At the DD-r2SCAN level, titanium-site aluminum (Al_{Ti}) in antiferrodistortive strontium titanium oxide (spin state with total moment 1 μB for defect charge 0 and 0 μB for defect charge -1) (remark: one charge is never the lowest (negative U); depends on the cell's size; may include a distortion of the host itself; such values missed their lab check) shows a vertical transition energy for radiative electron capture, initial charge state 0 of 1.96 eV and a vertical excitation energy from the VBM to the defect level, initial charge state 0 of 1.79 eV.
At the optB88-vdW//rev-vdW-DF2 level, the reaction ScI3* → ScI2* + I* on Al/Sc-terminated Al3Sc(111) precovered with 16.4 Al per nm² (1.16 nm² cell) (remark: the same calculation in rev-vdW-DF2 missed its lab check on clean surfaces' barriers; the surface itself rearranges; the barrier may be too high, as the path starts above the reactants' lowest state; the saddle has no imaginary mode on a rigid slab; the saddle is mainly another motion than the bond's breaking) shows an activation barrier relative to the adsorbed reactant of 0.83 eV.
At the LAK on r2SCAN geometries level, an O atom (bonded to 1 In and 2 Ga; 3.02 Å from the defect) at an O vacancy holding two H (charge +2; as one H on metal and a hydroxyl; the missing O was bonded to 1 In and 2 Ga; nearest metals Ga at 1.8 Å, In at 2.2 Å, Ga at 2.5 Å, Ga at 3.4 Å and Ga at 3.8 Å) in non-crystalline In–Ga–Zn oxide with [In]:[Ga]:[Zn] = 2:3:1 (remark: such values missed their lab check; a learned potential made the glass) shows an oxygen-17 quadrupolar coupling C_Q of 5.63 MHz.
According to r2SCAN ΔSCF on r2SCAN+rVV10 geometries, an O atom (in O4Ru; bonded to Ru, and to Ga of the surface) of reacted RuO4 (split into O3Ru (on Ga and N) and O (on Ga)) on bare GaN (10-10) substrate (surface coverage 1.01 nm⁻²) (remark: not checked against measurements; other products may be lower) has an O 1s binding-energy shift excluding final-state relaxation, relative to O bound to Ru in gaseous RuO4 of -1.47 eV.
According to LAK on r2SCAN geometries, MgZnO2:Sb (space group Pmc2₁) with Sb substituting 6.25% of Zn, [Sb_Zn] = 1.3×10²¹ cm⁻³ (ordered-alloy crystal, periodically repeated neutral dopant, fixed undoped r2SCAN cell, mirror-only (m) site, no spin–orbit coupling) (remark: not checked against measurements; another form is close in energy, and other methods may prefer it) has a mean Sb-p state energy in the conduction band, E − E_VBM of 4.85 eV, a bottom of the Sb p level in the conduction band (above the valence band edge) of 4.25 eV, a highest energy of the Sb p-derived level in the conduction band, above the VBM of 5.61 eV, an electron occupancy of the resonant Sb p level in the conduction band of 0.0 % and a share on Sb of the Sb p level in the conduction band of 37 %.
According to r2SCAN+rVV10//rev-vdW-DF2, the reaction chd* → cyclo[CH2CHCHCHCHCH]* + H* on Ir(111) precovered with 1.9 (EtCp) per nm² (1.61 nm² cell, chd: 1,3-cyclohexadiene) (remark: the same calculation in rev-vdW-DF2 missed its lab check on clean surfaces' barriers; the clean surface's cell may differ in width) has a transition-state destabilisation relative to the clean surface, both energies referenced to the gas (positive = less stable) of 0.54 eV.
At the r2SCAN level, Cl at the (21-31) TB in hcp Ru (solute concentration at the boundary of 1 atom/0.93 nm²) (remark: not checked against measurements; the host has moments that may be an artifact) shows a solute energy at the fracture surface, left in place after cleavage, relative to substitutional solution in bulk Ru (negative = segregates) of -6.16 eV.
At the r2SCAN level, Cd-doped wurtzite ZnS with Cd on 33.3% of cation sites (zero stress, single Zn32Cd16S48 SQS, homogeneous polarization switching via the nonpolar h-BN-like phase) (remark: the same calculation in r2SCAN+rVV10 missed its lab check; real films switch at far lower fields) shows an intrinsic switching field from the maximum slope of the energy path, forward of 30.4 MV/cm and an Ec (intrinsic, max. path slope, backward) of 30.6 MV/cm.
According to r2SCAN-D4//ωB97X-D3(BJ), the gas-phase dissociative electron attachment e⁻ + Hf(allyl)(NMe2)3 → Hf(allyl)(NMe2)2⁻ + NMe2 (remark: not checked against measurements) has a thermodynamic threshold (T = 0 K) of 3.00 eV.
At the rev-vdW-DF2 on r2SCAN+rVV10 geometries level, one Cl atom on defective freestanding ML h-BN (single V_N) (side-asymmetric relaxed defect, upper side defined by convention) (remark: r2SCAN+rVV10 missed the one such barrier measured; the atom probably desorbs more easily than it passes; assumes that the spin changes freely; partly strain, at r2SCAN+rVV10's lattice constant) shows a top-to-bottom penetration barrier from the landing site of 5.40 eV and a permeation barrier from below, referenced to the landing site of 5.40 eV.
According to HSE06, Ba on B's site in cubic BAs in F-43m (remark: not converged with the cell's size; not checked against measurements) has a (1+/0) level relative to the valence band maximum of 0.42 eV and a donor ionization energy (1+/0) of 1.41 eV.
According to RPBE//rev-vdW-DF2, the gas–solid reaction 5 Ti[CH3CH(CH3)O]4(g) + 6 SiH3Cl(g) ⟶ Ti5Si3(s) + 20 CH3C(CH3)O(g) + 3 SiH2Cl2(g) + 16 H2(g) (remark: this method missed its lab check, putting depositions too far uphill) has a reaction energy (electronic) of 23.56 eV, a Gibbs free energy of reaction at 200 °C and 1 bar partial pressure of each gas of -0.16 eV, a Gibbs free energy of reaction at 300 °C and 1 bar partial pressure of each gas of -4.33 eV and a Gibbs free energy of reaction at 400 °C and 1 bar partial pressure of each gas of -8.52 eV.
According to B2GP-PLYP-D3(BJ)//ωB97X-D3(BJ), the gas-phase dissociative ionization e⁻ + NbF4(OiPr) → NbF4⁺ + OiPr + 2 e⁻ (remark: not checked against measurements) has a thermodynamic threshold (T = 0 K) of 12.37 eV.
At the r2SCAN level, Cu substituting for Si at the Σ9 (221)[1-10] symmetric tilt grain boundary in fluorite CoSi2 (one solute atom per 1.27 nm²) (remark: not checked against measurements) shows an effect of solute on work of separation, per solute atom, Rice-Wang (positive = cohesion-enhancing, negative = embrittling), ground-state solute site on either fracture surface of -0.08 eV, a change in work of separation per area, solute in the most favourable surface site on either side of the fracture of -0.01 J/m² and a FS segregation energy of the solute from a substitutional site in bulk CoSi2, minimum-energy site on either fracture surface (negative = bound) of -0.69 eV.
At the r2SCAN+rVV10 level, the etch step (*N)SiF3 + PF3(g) → *N(PF2) + SiF4(g) (PF3 breaking the last Si-N back bond; once the site has reacted with 2 HF) on β-Si3N4(0001) slab capped with 6.0 NH2/nm² and 6.0 NH/nm² (1.50 nm² supercell) (remark: not checked against measurements) shows a pre-reaction adsorption energy (negative = favorable) of -0.35 eV, a net energy change from isolated reactants to isolated products of 0.05 eV, a reaction energy from separated reactants to separated products at the most favorable site found of -0.13 eV and a ΔE (separated reactants → adsorbed products) of -0.27 eV.
At the ωB97X-D3(BJ) level, the association complex formed by MoO2Br2 and In(CH3)3 in the gas phase before they exchange ligands to yield MoO2(CH3)Br and In(CH3)2Br (multiplicity: singlet) shows a Mo–Br distance (bond broken in the reaction) of 2.37 angstrom, a Mayer bond order for the molybdenum–bromine bond that undergoes cleavage in the reaction of 1.07, an In–C distance (bond broken in the reaction) of 2.16 angstrom, a Mayer bond order for the indium–carbon bond that undergoes cleavage in the reaction of 1.01, a distance between the Mo and C atoms that become bonded in the reaction of 3.69 angstrom and a Mayer bond order of the new Mo–C bond made by the reaction of 0.04.